## chalcopyrite CaGeN2
r2SCAN results
volumetric mass density: 4.45 g/cm³
cohesion energy: 4.68 eV per atom

## Cu2MnP2O7 (C2/c)
r²SCAN+U results
volumetric mass density: 4.10 g/cm³
E_hull (compound itself excluded from the hull): 119 meV atom⁻¹

## trigonal Ni2PdO3 (P-3m1, No. 164)
r²SCAN+U+rVV10 results
volumetric mass density: 7.67 g/cm³
E_hull (compound itself excluded from the hull): 171 meV atom⁻¹

## trigonal Cr3V2S6Cl2 (P-3m1, No. 164)
r2SCAN results
volumetric mass density: 3.70 g/cm³
E_hull (compound itself excluded from the hull): 79 meV atom⁻¹
cohesion energy: 4.25 eV per atom

## rhombohedral AgBe3S4 (R3m, No. 160)
r²SCAN+rVV10 results
volumetric mass density: 3.44 g/cm³
cohesion energy: 4.24 eV per atom
total DOS at the Fermi energy: 0.292 per eV per atom

## U11C4S4 (C2/m)
r2SCAN results
volumetric mass density: 13.32 g/cm³
E_hull (compound itself excluded from the hull): 48 meV atom⁻¹
cohesion energy: 6.19 eV per atom
total DOS at the Fermi energy: 1.07 per eV per atom

## tetragonal NiAl2 (I4/mcm, No. 140)
PBE results
volumetric mass density: 4.45 g/cm³
E_hull (compound itself excluded from the hull): 56 meV atom⁻¹
cohesion energy: 4.34 eV per atom
total DOS at the Fermi energy: 0.43 per eV per atom

## orthorhombic Y2MgNi3Sb3 (Imm2, No. 44), NM calculation
r2SCAN results
volumetric mass density: 6.72 g/cm³
cohesion energy: 4.27 eV per atom
total DOS at the Fermi energy: 0.35 per eV per atom

## tetragonal LaNi2Zn2 (I4/mmm, No. 139)
r2SCAN results
volumetric mass density: 7.48 g/cm³
cohesion energy: 3.51 eV per atom
total DOS at the Fermi energy: 0.78 per eV per atom

## tetragonal LiMnVF6 (P42nm, No. 102)
PBE results
volumetric mass density: 3.47 g/cm³
E_hull (compound itself excluded from the hull): 7 meV atom⁻¹
cohesion energy: 4.69 eV per atom
experimental value: LiMnVF6 (trigonal, LiMnGaF6 type, P321): density = 3.705 g/cm³ (X-ray density)

## hexagonal V3Fe2Si3N (P63/mcm, No. 193)
PBEsol results
volumetric mass density: 6.15 g/cm³
total DOS at the Fermi energy: 0.71 per eV per atom

## monoclinic Fe2VBr6 (P2/m, No. 10)
r²SCAN+rVV10 results
volumetric mass density: 4.83 g/cm³
E_hull (compound itself excluded from the hull): 41 meV atom⁻¹
cohesion energy: 3.48 eV per atom

## tetragonal NaAgCu2Se2 (P4mm, No. 99)
r2SCAN results
volumetric mass density: 6.38 g/cm³
cohesion energy: 3.21 eV per atom

## monoclinic Zn3(BO3)2 (C2, No. 5)
r²SCAN+U results
volumetric mass density: 4.56 g/cm³

## SrCo2C2 (I4/mmm)
r2SCAN results
volumetric mass density: 6.22 g/cm³
E_hull (compound itself excluded from the hull): 74 meV atom⁻¹
cohesion energy: 5.31 eV per atom
total DOS at the Fermi energy: 0.23 per eV per atom

## orthorhombic Li2MnTeO6 (Pnn2, No. 34)
PBE results
volumetric mass density: 4.72 g/cm³
E_hull (compound itself excluded from the hull): -13 meV atom⁻¹
cohesion energy: 4.41 eV per atom

## orthorhombic AsCl3 (P212121, No. 19)
r²SCAN+rVV10 results
volumetric mass density: 2.75 g/cm³
E_hull (compound itself excluded from the hull): -297 meV atom⁻¹
cohesion energy: 2.65 eV per atom

## double perovskite Sr2CrNbO6
PBE results
volumetric mass density: 5.55 g/cm³
cohesion energy: 6.05 eV per atom

## monoclinic NaMoSi2O6 (C2/c, No. 15)
r2SCAN results
volumetric mass density: 4.07 g/cm³
E_hull (compound itself excluded from the hull): 16 meV atom⁻¹
cohesion energy: 5.90 eV per atom

## orthorhombic Rb3Au7 (Cmmm, No. 65)
HSEsol results
volumetric mass density: 10.04 g/cm³
E_hull (compound itself excluded from the hull): -11 meV atom⁻¹

## monoclinic SrFe2O4 (Cm, No. 8)
r2SCAN results
volumetric mass density: 4.34 g/cm³
E_hull (compound itself excluded from the hull): -8 meV atom⁻¹
cohesion energy: 5.36 eV per atom

## monoclinic HfZrI4 (P2/m, No. 10)
PBE results
volumetric mass density: 6.10 g/cm³
E_hull (compound itself excluded from the hull): 189 meV atom⁻¹
cohesion energy: 3.63 eV per atom
total DOS at the Fermi energy: 0.49 per eV per atom

## orthorhombic NaLiTe (Pnma, No. 62)
r²SCAN+rVV10 results
volumetric mass density: 3.62 g/cm³
E_hull (compound itself excluded from the hull): -25 meV atom⁻¹
cohesion energy: 2.92 eV per atom

## rhombohedral La6Pt3Cd2As7 (R3m, No. 160), NM calculation
r2SCAN results
volumetric mass density: 8.06 g/cm³
cohesion energy: 4.86 eV per atom
total DOS at the Fermi energy: 0.24 per eV per atom